Computed values

Q: What does r2SCAN+rVV10 give for a Cl atom (bonded to Hf of the surface) of reacted SOCl2 (split into ClOS (on Hf and O) and Cl (on Hf)) on OH-terminated m-HfO2(-111) (terminal OH: 2.3 nm⁻², bridging OH: 2.3 nm⁻²) (adsorbed at a surface density of 0.76 × 10¹⁴ per cm²) (remark: other products may be lower)?
A: The bond length Cl-Hf (to the surface) is 2.51 Å and the height above the adsorbate-free surface's top heavy atom is 0.9 Å.

Q: What does vdW-DF2 give for I2 adsorbed on bare Cu(111) (coverage 1.14 per nm², reacted: split into 2 × I (on Cu), 1 I-I bond opened) (remark: the same calculation in r2SCAN+rVV10 missed its lab check)?
A: The reactive adsorption energy from the gas (negative if exothermic) is -2.69 eV.

Task: estimate the rev-vdW-DF2 result for N,N'-dimethylacetamidinate on NiSi(111) with mixed Ni–Si termination (1.16 nm² cell, Me-amd: N,N'-dimethylacetamidinate) (remark: not checked against measurements; a forced packing, past saturation).
Answer: mean formation energy per adsorbate (4.3 per nm², against CH4(g), NH3(g) and H2(g)) 3.68 eV and mean formation energy per adsorbate (5.2 per nm², against CH4(g), NH3(g) and H2(g)) 4.39 eV

Q: What does DFT-r2SCAN give for an O atom (bonded to 4 In; 2.29 Å from the defect) at an O vacancy (charge +2; the missing O was bonded to 4 In and 1 Ga; nearest metals Ga at 2.2 Å, In at 2.2 Å, In at 2.4 Å, In at 2.5 Å and In at 2.6 Å) in non-crystalline In-Ga oxide of metal composition In:Ga = 3:1 (remark: not checked against measurements; a learned potential made the glass; includes a lasting rearrangement of the glass; without the cell's charged background, about 0.2 eV higher per unit of positive charge; with the core hole its sign may differ)?
A: The initial-state O 1s binding-energy shift (relative to its element's mean in the defect-free film) is 0.10 eV and the initial-state O 1s binding-energy shift (relative to the same atom without the defect) is 0.41 eV.

Q: What does DFT (LDA) give for polar o-Hf0.5Zr0.5O2 co-doped with cation-site Sc (6.25%) and anion-site F (3.12%) (unstressed, one Hf15Zr15Sc2O62F2 special quasi-random structure, single-domain, long axis labelled 1, positive 3 along the polarization relative to the fluorite parent phase) (remark: not checked against measurements)?
A: The elastic constant C44 is 89 GPa, the elastic constant C55 is 95 GPa and the elastic constant C66 is 132 GPa.

Task: estimate the scalar-relativistic r2SCAN result for a two-atom system of uncharged Cr and Pd in free space (most stable electronic state found).
Answer: highest occupied orbital energy (0.6 Å apart) -3.48 eV, highest occupied orbital energy (0.7 Å apart) -4.06 eV, highest occupied orbital energy (0.8 Å apart) -4.18 eV, highest occupied orbital energy (0.9 Å apart) -4.31 eV, highest occupied orbital energy (1 Å apart) -4.34 eV and highest occupied orbital energy (1.1 Å apart) -3.58 eV

Task: estimate the harmonic transition-state theory on optB88-vdW//rev-vdW-DF2 result for the reaction CH2NH* → CH2* + NH* on Mo/Si-terminated tetragonal MoSi2(110) (remark: the same calculation in rev-vdW-DF2 missed its lab check on barriers).
Answer: log10 of the forward rate constant in s⁻¹ (200 °C) 0.2, log10 of the forward rate constant in s⁻¹ (300 °C) 2.7, log10 of the forward rate constant in s⁻¹ (400 °C) 4.4, log10 of the backward rate constant in s⁻¹ (300 °C, per site at unit coverages) -3.8 and log10 of the reaction probability per collision from the gas (300 °C) 0.0

Task: estimate the DFT-r2SCAN result for wurtzite ZnO doped with 8.33% Cd on the cation sites (unstressed single-domain crystal, disorder represented by a single Zn44Cd4O48 quasirandom cell) (remark: not checked against measurements).
Answer: elastic constant C11 201 GPa, elastic constant C12 126 GPa, elastic constant C13 112 GPa, elastic constant C33 208 GPa and elastic constant C44 36 GPa

Task: estimate the rev-vdW-DF2//r2SCAN+rVV10 result for the reaction O-[C6H11]* + Hf(NMe2)4 → O-Hf(NMe2)3* + [C6H11]NMe2 (Hf(NMe2)4 = tetrakis(dimethylamido)hafnium) at a full inhibitor layer of 3-hexyne (bound by hexyne + H* → C6H11*; 2.7 per nm²) on non-crystalline TiO2 with 4.1 surface OH groups per square nanometer (1.46 nm² surface unit cell) (remark: not checked against measurements; one patch of a glass that a learned potential made).
Answer: transition-state energy (relative to the separated reactants) 0.41 eV, activation barrier (from the adsorbed state) 0.94 eV, reaction energy (from the separated reactants to the adsorbed products) -1.34 eV and reaction energy (from the separated reactants to the separated products) -1.09 eV

Q: What does RPBE ΔSCF on r2SCAN+rVV10 geometries give for a Si atom (in C3H7ClSi; bonded to C and Cl, and to O and Ru of the surface) of reacted Si(nPr)Cl3 (split into C3H7ClSi (on O and Ru) and 2 × Cl (on Ru)) on Ru(0001) with a quarter monolayer of atomic oxygen adsorbed at hcp hollows in a (2×2) arrangement (adsorbed at a surface density of 0.99 × 10¹⁴ per cm²) (remark: not checked against measurements; other products may be lower)?
A: The core-level Si 2p3/2 binding-energy shift (relative to Si bonded to C and 3 Cl in gaseous Si(nPr)Cl3, after adding the adsorbate-free surface's work function) is -3.41 eV.

Q: What does r2SCAN molecular dynamics give for one impact of a neutral 25 eV H atom on bare Si(100), with buckled dimers (p(2×2)) (incident along the normal, aimed at a point 0.1 Å from the highest Si atom, on a line that passes 0.10 Å from Si at the top and 1.82 Å from Si 1.4 Å below the top, slab at 0 K, depths below the host's highest atom, negative above it) (remark: the pseudopotentials make the closest collision's repulsion too low; one trajectory, not a mean)?
A: The kinetic energy of the slab (at 0.1 fs) is 0.00 eV, the kinetic energy of the slab (at 1 fs) is 0.00 eV, the kinetic energy of the slab (at 1.9 fs) is 0.00 eV, the kinetic energy of the slab (at 2.8 fs) is 0.00 eV, the kinetic energy of the slab (at 3.9 fs) is 0.77 eV and the kinetic energy of the slab (at 4.4 fs) is 2.44 eV.

Task: estimate the r2SCAN+rVV10 result for the reaction Ru(dmbd)(CO)3 → Ru(dmbd)(CO)2* + CO* (Ru(dmbd)(CO)3 = tricarbonyl(2,3-dimethylbutadiene)ruthenium) at a full inhibitor layer of acetylacetone (enol) (bound by Hacac → C5H7O2* + ½ H2; 3.4 per nm²) on clean TiN(100) surface (1.78 nm² surface unit cell) (remark: not checked against measurements; from a constrained structure, not a true saddle; its electronic state is in doubt).
Answer: activation barrier (from the adsorbed state) 3.70 eV